{"formula": "ordered YSc1.5In0.5N3", "sg": "Pmmm", "case": "silicon substitutional on indium, site fraction 1/4", "xc": "PET-MAD-S 1.6 (machine-learned potential)", "substitutional energy [eV]": -0.76}
{"formula": "ordered Zr0.5Ti0.5As (11-20) surface", "sg": "P63mc", "case": "9.2 Å thick", "xc": "HSE06", "remark": "doubtful: it includes the strain energy of another functional's geometry", "γ_surf [J m-2]": 1.50}